DFT results

triclinic SrMnN2 (P-1, #2) / r2SCAN meta-GGA / crystal density 4.36 g/cm^3 / cohesive energy (E_coh) 4.39 eV atom⁻¹
Pt3AgO (Pmmm) / r2SCAN meta-GGA / crystal density 16.05 g/cm^3 / signed distance to the hull of all other phases (positive above) 108 meV/atom / cohesive energy (E_coh) 4.68 eV atom⁻¹ / DOS(E_F) 0.95 per eV per atom
orthorhombic NiB3 (Imma, #74) / r2SCAN meta-GGA / crystal density 4.74 g/cm^3 / signed distance to the hull of all other phases (positive above) 339 meV/atom / cohesive energy (E_coh) 5.59 eV atom⁻¹ / DOS(E_F) 0.38 per eV per atom
monoclinic FeGeTe3 (Cc, #9) / r2SCAN+rVV10 / crystal density 5.59 g/cm^3 / signed distance to the hull of all other phases (positive above) 108 meV/atom / cohesive energy (E_coh) 3.28 eV atom⁻¹
triclinic Ba2BeO3 (P-1, #2) / r2SCAN meta-GGA / crystal density 5.90 g/cm^3 / cohesive energy (E_coh) 5.57 eV atom⁻¹
B2CO (Pm) / r2SCAN meta-GGA / crystal density 2.90 g/cm^3 / cohesive energy (E_coh) 6.70 eV atom⁻¹
orthorhombic Fe2Ni4H (Cmmm, #65) / r2SCAN meta-GGA / crystal density 8.48 g/cm^3 / signed distance to the hull of all other phases (positive above) 44 meV/atom / cohesive energy (E_coh) 4.39 eV atom⁻¹ / DOS(E_F) 0.59 per eV per atom
YRuClO6 (Pc) / r2SCAN+rVV10 / crystal density 4.07 g/cm^3 / signed distance to the hull of all other phases (positive above) 74 meV/atom / cohesive energy (E_coh) 4.80 eV atom⁻¹ / DOS(E_F) 0.13 per eV per atom
cubic La4As3 (I-43d, #220) / r2SCAN meta-GGA / crystal density 6.60 g/cm^3 / signed distance to the hull of all other phases (positive above) 40 meV/atom / cohesive energy (E_coh) 5.01 eV atom⁻¹ / DOS(E_F) 1.10 per eV per atom
trigonal MgGeTeO6 (P321, #150) / r2SCAN+U+rVV10 / crystal density 5.72 g/cm^3
trigonal La2MoO6 (P-3, #147) / r2SCAN meta-GGA / crystal density 6.86 g/cm^3 / signed distance to the hull of all other phases (positive above) 97 meV/atom / cohesive energy (E_coh) 6.48 eV atom⁻¹
rhombohedral FeSc3O6 (R-3, #148) / r2SCAN+U / crystal density 4.13 g/cm^3 / signed distance to the hull of all other phases (positive above) 16 meV/atom
ScW7 (P4/mmm) / r2SCAN meta-GGA / crystal density 16.78 g/cm^3 / cohesive energy (E_coh) 7.36 eV atom⁻¹ / DOS(E_F) 0.547 per eV per atom
orthorhombic AgBi3 (Pnma, #62) / r2SCAN+rVV10 / crystal density 10.73 g/cm^3 / signed distance to the hull of all other phases (positive above) 158 meV/atom / cohesive energy (E_coh) 2.54 eV atom⁻¹ / DOS(E_F) 0.43 per eV per atom
monoclinic YCu5O4 (P2/c, #13) / r2SCAN+rVV10 / crystal density 5.69 g/cm^3 / signed distance to the hull of all other phases (positive above) 88 meV/atom / cohesive energy (E_coh) 4.93 eV atom⁻¹
half-Heusler HfIrBi (F-43m) / r2SCAN meta-GGA / crystal density 14.57 g/cm^3 / signed distance to the hull of all other phases (positive above) -3 meV/atom / cohesive energy (E_coh) 5.96 eV atom⁻¹ / DOS(E_F) 0.00 per eV per atom
orthorhombic MnAlSi2 (Cmcm, #63) / r2SCAN meta-GGA / crystal density 3.76 g/cm^3 / signed distance to the hull of all other phases (positive above) 208 meV/atom / cohesive energy (E_coh) 4.07 eV atom⁻¹ / DOS(E_F) 0.39 per eV per atom
triclinic Mn3Si6O16 (P-1, #2) / r2SCAN+U+rVV10 / crystal density 3.15 g/cm^3 / signed distance to the hull of all other phases (positive above) 36 meV/atom
tetragonal Pt2CuGa (P4/mmm, #123) / r2SCAN meta-GGA / crystal density 15.56 g/cm^3 / signed distance to the hull of all other phases (positive above) 6 meV/atom / cohesive energy (E_coh) 5.04 eV atom⁻¹ / DOS(E_F) 0.19 per eV per atom
rhombohedral Fe8Si (R-3, #148) / r2SCAN meta-GGA / crystal density 7.57 g/cm^3 / signed distance to the hull of all other phases (positive above) -2 meV/atom / cohesive energy (E_coh) 4.78 eV atom⁻¹ / DOS(E_F) 0.51 per eV per atom
tetragonal Y2HfSi (I4/mcm, #140) / r2SCAN meta-GGA / crystal density 6.02 g/cm^3 / signed distance to the hull of all other phases (positive above) 166 meV/atom / cohesive energy (E_coh) 5.21 eV atom⁻¹ / DOS(E_F) 0.40 per eV per atom
monoclinic FeCoAl2 (P2/m, #10) / r2SCAN meta-GGA / crystal density 5.87 g/cm^3 / signed distance to the hull of all other phases (positive above) 32 meV/atom / cohesive energy (E_coh) 4.50 eV atom⁻¹ / DOS(E_F) 0.34 per eV per atom
monoclinic GaAlBN3 (Cc, #9) / r2SCAN meta-GGA / crystal density 4.03 g/cm^3 / signed distance to the hull of all other phases (positive above) 151 meV/atom / cohesive energy (E_coh) 5.57 eV atom⁻¹
monoclinic Ge2MoO7 (P2_1, #4) / r2SCAN+rVV10 / crystal density 5.78 g/cm^3 / signed distance to the hull of all other phases (positive above) 41 meV/atom / cohesive energy (E_coh) 5.34 eV atom⁻¹
cubic RbInGeCl6 (F-43m, #216) / r2SCAN meta-GGA / crystal density 3.34 g/cm^3 / signed distance to the hull of all other phases (positive above) 150 meV/atom / cohesive energy (E_coh) 2.96 eV atom⁻¹
tetragonal LiLuO2 (I4_1/amd, #141) / r2SCAN meta-GGA / crystal density 7.46 g/cm^3 / signed distance to the hull of all other phases (positive above) 8 meV/atom / cohesive energy (E_coh) 6.03 eV atom⁻¹
monoclinic IrAsP (P2_1/c, #14) / r2SCAN meta-GGA / crystal density 10.03 g/cm^3 / signed distance to the hull of all other phases (positive above) -25 meV/atom / cohesive energy (E_coh) 5.17 eV atom⁻¹
rhombohedral Mg3V2O5 (R-3m, #166) / r2SCAN+U / crystal density 4.41 g/cm^3 / signed distance to the hull of all other phases (positive above) -1 meV/atom
NaSc2O2(PO4) (P-1), no spin / r2SCAN+rVV10 / crystal density 3.48 g/cm^3 / cohesive energy (E_coh) 6.20 eV atom⁻¹
monoclinic CaGa5Si3 (P2_1/m, #11) / r2SCAN meta-GGA / crystal density 4.27 g/cm^3 / signed distance to the hull of all other phases (positive above) 49 meV/atom / cohesive energy (E_coh) 3.55 eV atom⁻¹ / DOS(E_F) 0.03 per eV per atom
corundum-type V2O3 / r2SCAN meta-GGA / crystal density 5.02 g/cm^3 / signed distance to the hull of all other phases (positive above) -38 meV/atom / cohesive energy (E_coh) 6.23 eV atom⁻¹ / DOS(E_F) 0.44 per eV per atom [experiment: density = 4.87 g/cm³ (corundum, given as specific gravity), cohesive energy = 6.2 eV per atom (heat of atomization of crystalline solid)]
tetragonal MgCdZn2O4 (I-42m, #121) / r2SCAN meta-GGA / crystal density 5.38 g/cm^3 / signed distance to the hull of all other phases (positive above) 71 meV/atom / cohesive energy (E_coh) 3.93 eV atom⁻¹